| Compound | System | Functional | Remark | Bader charge on the attacked Nb atom [e] | Leaving O Bader charge [e] |
|---|---|---|---|---|---|
| amorphous phase of Nb2O5 | reaction Nb-O + H2S → Nb-SH + H-O of one molecule with one Nb-O bond, before the reactant molecule is introduced, at a 2.01 Å bond chosen as representative, target Nb bound to 5 O, leaving-group O shared by 2 Nb with a bridging angle of 141° | r2SCAN+rVV10 | a learned potential made the glass | 2.82 | -1.14 |